Calculations on an O atom (bonded to 1 In and 2 Ga; 2.88 Å from the defect) at an O vacancy holding two H (charge +2; as one H on metal and a hydroxyl; the missing O was bonded to 2 In and 1 Ga; nearest metals Ga at 1.8 Å, In at 2.3 Å, In at 2.4 Å, Ga at 3.2 Å and In at 3.4 Å) in reduced-density amorphous InGaZnO4 (ρ = 5.24 g cm⁻³) with r²SCAN (remark: such values missed their lab check; a learned potential made the glass) yield an oxygen-17 quadrupolar coupling C_Q of 4.83 MHz and an electric-field-gradient (EFG) asymmetry η of 0.18.